r2SCAN+rVV10 run on amorphous Zr0.58Hf0.15Sc0.14Ta0.13Ox (remark: a learned potential made the glass; this method failed its lab check; its conductivities tend to be low) finished: Allen-Feldman thermal conductivity at 300 K = 0.974 W/(m K), thermal diffusivity at 300 K = 0.386 mm²/s
a learned potential run on amorphous Ga0.07Ge0.1As0.42Te0.41 finished: density = 5.116 g/cm³, number density = 32.114 atoms/nm³, mean coordination = 2.863
HSE06 hybrid DFT run on amorphous AlN, interstitial Co, mean over sites (remark: this method failed its lab check in oxides; a learned potential made the glass) finished: transition level above valence band (+2/+1) = 1.23 eV, transition level below conduction band (+2/+1) = 2.29 eV, transition level above valence band (+1/0) = 2.80 eV, transition level below conduction band (+1/0) = 0.71 eV
r2SCAN+rVV10 run on amorphous Sn0.74In0.19Si0.07O1.91 (remark: a learned potential made the glass) finished: harmonic heat capacity (500 K) = 0.453 J/(g K), harmonic heat capacity (600 K) = 0.469 J/(g K)
r2SCAN meta-GGA run on amorphous Zr62W38 (remark: a learned potential made the glass; this method failed its lab check) finished: total thermal conductivity at 300 K = 5.73 W/(m K), electronic thermal conductivity at 300 K = 5.19 W/(m K), vibrational thermal conductivity at 300 K = 0.54 W/(m K)
r2SCAN meta-GGA run on amorphous Co0.57Fe0.28B0.15 (remark: a learned potential made the glass) finished: density = 8.13 g/cm³
r2SCAN+rVV10 run on amorphous Al49Zr20K17B14 oxide (remark: a learned potential made the glass) finished: Cahill-Pohl minimum thermal conductivity at 300 K = 1.0 W/(m K), Cahill-Pohl minimum thermal conductivity at high temperature = 1.2 W/(m K), longitudinal speed of sound = 5.81 km/s, transverse speed of sound = 3.11 km/s
r2SCAN+rVV10 run on amorphous Si0.19Sb0.43Te0.1Se0.28 (remark: a learned potential made the glass; its conductivities tend to be high) finished: Cahill-Pohl minimum thermal conductivity at 300 K = 0.30 W/(m K), Cahill-Pohl minimum thermal conductivity at high temperature = 0.30 W/(m K), longitudinal speed of sound = 2.51 km/s, transverse speed of sound = 1.42 km/s